Q: What does PBEsol on HSE06 geometries give for Fe on In's site in zinc-blende InP (F-43m) (charge -1, spin 2, about D2d symmetry) (remark: a mean over unlike nuclei or directions; another electronic state than HSE06's)?
A: The spin population summed over all Fe atoms is 3.30 electrons, the spin population summed over all In atoms is 0.21 electrons and the spin population summed over all P atoms is 0.48 electrons.

Q: What does r²SCAN on HSE06 geometries give for the complex formed by iron incorporated on the gallium sublattice and a nitrogen self-interstitial (Fe_Ga–N_i) in GaN (defect charge 0, total spin 2, approximate point group Cs)?
A: The spin population summed over all Fe atoms is 3.26 electrons, the spin population summed over all Ga atoms is 0.09 electrons and the spin population summed over all N atoms is 0.66 electrons.